At the transition-state theory on optB88-vdW//r²SCAN+rVV10 (no better than guessing on published processes) level, the initial uptake of (cyclopentadienyl)trimethoxohafnium after the inhibitor (dimethylamino)trimethylsilane (100 Pa; a layer with a one-molecule gap in each cell wherever it stays) on bare Cu(111) versus amorphous SiO2 with 4.1 OH per nm² (precursor at 10 Pa) (remark: r2SCAN+rVV10 missed its lab check on sticking probabilities; first steps on ideal surfaces, not a film's selectivity; one patch of a glass that a learned potential made; the limits are for a further step that takes 1 s or no time; the slab has a lower form; this approach missed its lab check on selectivity; uptake on SiO2 is rough) shows a log10 uptake-rate ratio, Cu(111) over SiO2, at 150 °C (lower bound) of -5.9, a log10 uptake-rate ratio, Cu(111) over SiO2, at 250 °C (lower bound) of -7.2, an upper limit of the common logarithm of the uptake rate on Cu(111) divided by that on SiO2, 150 °C of -4.2 and an upper limit of the common logarithm of the uptake rate on Cu(111) divided by that on SiO2, 250 °C of -3.6.